DFT results

compound; space group; method; volume [Å³ per atom]
monoclinic YNiIn; No. 12; PET-OMat-S (machine-learned potential); 20.9